First-principles data

| formula | space group | case | method | remark | result |
|---|---|---|---|---|---|
| UAs2 | Pnma | +1.2% biaxial strain in the (100) plane | GGA-PBEsol | - | longest As bond length in the first coordination shell 3.065 Å; relative change in the (100) interplanar spacing -1.564 % |
| BaSbAs2 | C2/m | at 4 GPa | r²SCAN | - | longest As bond length in the first coordination shell 2.629 Å; volume change -8.733 % |
| ordered RuAs1.5P0.5 | Pm | +2.4% biaxial strain in the (001) plane | HSE06 | - | longest As bond length in the first coordination shell 2.540 Å; relative change in the (001) interplanar spacing -0.830 % |
| Al3B4N6As | R3m | - | r²SCAN | doubtful: a label or description may not fit the structure that was computed | longest As bond length in the first coordination shell 1.937 Å |